First-principles data

We ran HSE06 hybrid DFT on CuWBa₂O₆ (I4/mmm, No. 139) (remark: doubtful: it includes the strain energy of another functional's geometry) and found that its enthalpy of formation is -2.35 eV per atom.
We ran r2SCAN meta-GGA on Hf₆NO (P3, No. 143) and found that its enthalpy of formation is -1.25 eV per atom.
We ran HSE06 hybrid DFT on Hf₃Mg₅ (I4/mmm, No. 139) and found that its enthalpy of formation is 0.21 eV per atom.
When Co₄Ti₆Si₃Ge₃ (Amm2, No. 38) is calculated with SevenNet-0 (machine-learned potential), the enthalpy of formation is -0.74 eV per atom.
We ran GAM on PtTaSi (Pnma, No. 62) and found that its enthalpy of formation is -0.94 eV per atom.
When Sc2CuIn3 (P3m1) is calculated with HSE06 hybrid DFT, the enthalpy of formation is -0.40 eV per atom.
We ran DFT (PBEsol) on VMo2 (P21/m) and found that its enthalpy of formation is -0.09 eV per atom.
When FeRuP₄ (P2/m, No. 10) is calculated with rMS-RPBEl, the enthalpy of formation is -0.54 eV per atom.
When Sn₂ZnO₅ (C2/c, No. 15) is calculated with r2SCAN meta-GGA, the enthalpy of formation is -1.67 eV per atom.
We ran AM05 on GaNiRhMn (Pmmm, No. 47) (remark: doubtful: it includes the strain energy of another functional's geometry) and found that its enthalpy of formation is -0.33 eV per atom.
When SnSiO4 (F-43m) is calculated with SevenNet-l3i5 (machine-learned potential), the enthalpy of formation is -1.98 eV per atom.
We ran DFT (PBEsol) on CdAsP (I2₁2₁2₁, No. 24) and found that its enthalpy of formation is -0.05 eV per atom.